Simulation summary

intermetallic ScHfIrCo (F-43m, #216) by GGA-PBEsol => formation enthalpy -0.7 eV/atom
molybdenum tungsten antimonide MoWSb3 (Cm, #8) by SOGGA => formation enthalpy 0.1 eV/atom
intermetallic Pd2AuAg2In2 (C2/m, #12) by HSE (remark: doubtful: it includes the strain energy of another functional's geometry) => formation enthalpy -0.3 eV/atom
Ca8BiAs3O2 (Amm2, #38) by r²SCAN => formation enthalpy -1.9 eV/atom